{"compound": "Sc10Ge3Te3", "space_group": "P31m", "system": "As substituting for Ge, 1 in 9", "method": "GGA-PBEsol", "density of states within about 0.4 eV of the Fermi level [states/eV per atom]": 0.789}